Computed values

[Mn(H$_{2}$PO$_{4}$)(OH)(H$_{2}$O)$_{4}$]+ in water, octahedral, quintet, ligand bound by 1 phosphoryl O, protonated at phosphoryl O ×2; ligand, in any protonation state: phosphate; B3LYP-D4/C-PCM with no outer waters; O-H bond distance (most positive H) 0.972 Å; zero-point energy 396.9 kJ/mol; coordination number of Mn 6
aqueous [Fe(C2HO4)(H2O)4]⁺, octahedral, quintet, ligand bound by 2 carboxyl O, protonated at carboxyl O; ligand, in any protonation state: oxalate; B3LYP-D4/C-PCM with no outer waters; O-H bond distance (most positive H) 0.982 Å; zero-point energy 353.1 kJ/mol; coordination number of Fe 6
aqueous [Rh(CH3N5)(OH)(H2O)4]²⁺, octahedral, singlet, ligand bound by 1 ring N, protonated at ring N; ligand, in any protonation state: 5-aminotetrazolate; B3LYP-D4/C-PCM with no outer waters; O-H bond distance (most positive H) 0.975 Å; zero-point energy 481.0 kJ/mol; coordination number of Rh 6
[Hf(C$_{6}$H$_{12}$NO$_{3}$)(OH)(H$_{2}$O)$_{2}$] (solvent: water), capped octahedral, singlet, ligand bound by 3 alcohol O and 1 amine N; ligand, in any protonation state: triethanolamine; B3LYP-D4/C-PCM with no outer waters; O-H bond distance (most positive H) 0.971 Å; zero-point energy 652.0 kJ/mol; coordination number of Hf 7
[Cu(C$_{7}$H$_{5}$O$_{3}$)(OH)]⁻ anion in water, linear, singlet, ligand bound by 1 carboxyl O, protonated at phenolic O; ligand, in any protonation state: salicylate; B3LYP-D4/C-PCM with no outer waters; O-H bond distance (most positive H) 1.003 Å; zero-point energy 314.5 kJ/mol; coordination number of Cu 2